Computed values

| Crystal | Space group | Functional | Result |
|---|---|---|---|
| La4YS4 | No. 87 | r²SCAN+rVV10 | elastic constant C11 143 GPa; elastic constant C12 42.5 GPa; elastic constant C13 29.8 GPa; elastic constant C33 174 GPa; elastic constant C44 24.2 GPa; elastic constant C66 41.9 GPa |
| LiCu2BP2O8(OH)2 | C2/c | r2SCAN | elastic constant C44 52.2 GPa; elastic constant C55 56.1 GPa; elastic constant C66 38.9 GPa; elastic constant C15 31.7 GPa; elastic constant C25 -1.8 GPa; elastic constant C35 19.9 GPa |